Computed values

Task: estimate the r2SCAN meta-GGA result for Ir_C in cubic diamond (C) (ground-state configuration in each charge state).
Answer: relaxation volume (charge 0) 14.2 Å³, slope of the formation energy with tensile biaxial strain in the (001) plane (charge 0) -712 meV/%, slope of the formation energy with tensile strain under uniaxial stress along [110] (charge 0, minimum over orientations) -385 meV/% and slope of the formation energy with tensile strain under uniaxial stress along [110] (charge 0, maximum over orientations) -317 meV/%